Computed values

* Ge3Ni4Sn5 (space group #215), under uniaxial strain of +2.4% in the [001] direction: HSE06 E_strain 4.201 meV per atom, stress along the uniaxial loading direction (positive for tension) 3.054 GPa
* Al5AsSb4 (space group #160), (0001) biaxial strain, ε = -2.4%: PBEsol E_strain 12.67 meV per atom, average of the two in-plane principal stresses (tension taken as positive) -3.081 GPa
* 2H delafossite AgAlO2, under uniaxial strain of +2% in the [0001] direction: PBEsol E_strain 5.972 meV per atom, stress along the uniaxial loading direction (positive for tension) 8.860 GPa
* PtS2 (space group #166), (0001) biaxial strain, ε = -1.2%: MACE-MPA-0+D3(BJ) (machine-learned potential) E_strain 3.511 meV per atom, average of the two in-plane principal stresses (tension taken as positive) -2.528 GPa